Computed values

CsRbHOCl (Cm), neutral O interstitial, 30-atom cell; HSEsol; computed widest gap near the Fermi level 4.364 eV; computed gap between filled and empty levels 4.364 eV
Sr<sub>3</sub>GeN<sub>3</sub> (R-3), neutral vacancy on the strontium sublattice, 28 atoms/cell; AK13; computed widest gap near the Fermi level 1.218 eV; computed gap between filled and empty levels 1.218 eV
NaPS<sub>3</sub> (P2<sub>1</sub>/m); WC; computed widest gap near the Fermi level 2.093 eV; computed gap between filled and empty levels 2.093 eV
lanthanum orthoantimonate (C2/c); WC; computed widest gap near the Fermi level 2.300 eV; computed gap between filled and empty levels 2.300 eV